Calculated properties

## Fe4Co in I4/m, No. 87
r²SCAN results
maximum on-site magnetic moment: 2.82 μB
spontaneous magnetization: 2.51 T
absolute value of the spin polarization at E_F: 47 %
ferromagnetic stabilization energy relative to the lowest competing magnetic order: 227 meV per magnetic atom

## Zr2SbP in P63/mmc, No. 194
r²SCAN results
ΔH_f: -1.29 eV atom⁻¹

## LiMgAs in P4/nmm, No. 129
HSE results
computed bandgap energy: 1.87 eV

## Ti5Si4 in P41212, No. 92, (201)-oriented surface
r²SCAN results
surface energy σ: 2.16 J m⁻²

## InGaAlSb3 in Imm2, No. 44
r2SCAN+rVV10 results
average volume per atom: 30.7 Å³ per atom

## monoclinic Ga2S3 in Cc
HSE results
ΔH_f: -0.79 eV atom⁻¹
lab value: formation enthalpy = -1.065 eV/atom (298 K)

## Cu2Ga2Te3S in C2
r2SCAN+rVV10 results
net magnetic moment μ: 0.00 μB/atom

## Ti4WBi2 in I4/mcm, No. 140
r²SCAN results
remark: the magnetic order is undecided
maximum on-site magnetic moment: 0.21 μB
spontaneous magnetization: 0.00 T
absolute value of the spin polarization at E_F: 0.00 %
ferromagnetic stabilization energy relative to the lowest competing magnetic order: -2 meV per magnetic atom

## GaAsO4 in C2221, No. 20
r²SCAN results
net magnetic moment μ: 0.00 μB/atom

## ScV2Ga4 in I4/mmm
r²SCAN results
maximum on-site magnetic moment: 1.57 μB
spontaneous magnetization: 0.00 T
absolute value of the spin polarization at E_F: 0.00 %
ferromagnetic stabilization energy relative to the lowest competing magnetic order: -115 meV per magnetic atom

## ScMgIn in P63/mmc, No. 194, (10-12)-oriented surface
r²SCAN results
surface energy σ: 1.14 J m⁻²

## L21 Co2ZrAl, (110)-oriented surface
r²SCAN results
surface energy σ: 2.22 J m⁻²